| Formula | Space group | Method | Density ρ [g cm⁻³] | ΔE vs. competing phases [meV/atom] | Cohesive energy [eV/atom] |
|---|---|---|---|---|---|
| Bi$_{2}$Ge$_{4}$O$_{11}$ | P4$_{2}$/m | DFT-r2SCAN | 4.81 | 118 | 4.60 |